Simulation summary

orthorhombic Ti₂Co₇ (space group Fmmm)
functional: PBEsol+DMFT
computed energy gap: 0.00 eV

monoclinic Ge₂Si₅C(010) surface (space group Cm), 5.5 Å thick layer
functional: HSEsol
remark: doubtful: the cells may differ in a second way, such as a distortion that only some of them made, so their differences needn't come from the stated change
computed energy gap: 0.47 eV

rhombohedral magnesium orthovanadate (space group R3̄m)
functional: hybrid DFT (HSE06)
computed energy gap: 5.13 eV
measured: Mg3V2O8 (Cmce): optical gap = 3.85 eV (fundamental absorption boundary, optical absorption)

tetragonal CaPdBN(100) surface (space group P4/nmm), 9.3 Å thick layer
functional: HISS
computed energy gap: 0.34 eV

monoclinic TiMoSi₄(001) surface (space group C2/m), 21.2 Å thick layer
functional: DFT (PBEsol)
computed energy gap: 0.00 eV

orthorhombic NbV₂C(010) surface (space group Cmcm), 4.4 Å thick layer
functional: hybrid DFT (HSE06)
computed energy gap: 0.00 eV

orthorhombic cadmium selenide(100) surface (space group Pmmn), 8.6 Å thick layer
functional: HISS
computed energy gap: 2.58 eV
measured: bulk CdSe (hexagonal, P63mc): band gap = 1.7 eV

CeAl, (110)-oriented film, approximately 9 Å thick
functional: DFT (PBEsol)
computed energy gap: 0.00 eV

tetragonal HfPd₂Cu(100) surface (space group I4/mmm), 3.9 Å thick layer
functional: HISS+SOC
computed energy gap: 0.00 eV

hexagonal NbIr₃(101̄0) surface (space group P6₃/mmc), 9.6 Å thick layer
functional: DFT (PBEsol)
computed energy gap: 0.00 eV

CdZn2SeTe2 (space group I-4m2)
functional: TASK
computed energy gap: 2.08 eV

PtNi2Si4 (space group R-3m), (11-20) surface, 7.3 Å film
functional: hybrid DFT (HSE06)
computed energy gap: 0.00 eV

tetragonal Hf₄ZrC₅(110) surface (space group I4/mmm), 9.2 Å thick layer
functional: hybrid DFT (HSE06)
computed energy gap: 0.00 eV

tetragonal BaZn₂InSn(100) surface (space group P4/nmm), 4.6 Å thick layer
functional: DFT (r2SCAN)
computed energy gap: 0.00 eV

Ti4SnPN2 (space group P-6m2), (11-20) surface, 7.8 Å film
functional: DFT (PBEsol)
computed energy gap: 0.00 eV

tetragonal InAl₅(110) surface (space group P4/mmm), 6.3 Å thick layer
functional: HSE03
computed energy gap: 0.00 eV

HfZrO4 (space group P4/nbm)
functional: TM
computed energy gap: 3.89 eV

marrite (AgPbAsS₃)
functional: HSE12
computed energy gap: 2.28 eV

Ba3CaO4 (space group Pm-3m)
functional: DFT (PBEsol)
computed energy gap: 1.89 eV

orthorhombic La₃FeC₃(001) surface (space group Cmcm), 8.2 Å thick layer
functional: hybrid DFT (HSE06)
computed energy gap: 0.00 eV

Rb2KCu3AsP (space group R3m)
functional: HSE12
computed energy gap: 2.34 eV

monoclinic In₄NP₂As(010) surface (space group Cm), 6.0 Å thick layer
functional: hybrid DFT (HSE06)
computed energy gap: 1.33 eV

trigonal TiVMo₂N₄ (space group P3m1)
functional: hybrid DFT (HSE06)
computed energy gap: 0.00 eV

cubic MgCd₃Te₄ (space group Pm3̄m)
functional: hybrid DFT (HSE06)
computed energy gap: 0.00 eV